{"formula": "amorphous InGaZnO4", "case": "O atom (neighbours Ga at 1.86 Å (which has 4 O), In at 2.15 Å (6 O), In at 2.16 Å (5 O); 2.57 Å from the defect) at interstitial H (charge -1; as H on metal; nearest metals Zn at 1.7 Å, Ga at 1.7 Å, Ga at 3.1 Å, In at 3.4 Å and In at 3.4 Å)", "xc": "r2SCAN", "remark": "such values missed their lab check; a learned potential made the glass; usually not the lowest form at this charge; includes a lasting rearrangement of the glass", "quadrupole coupling C_Q of ¹⁷O [MHz]": 3.80, "field-gradient asymmetry η": 0.45}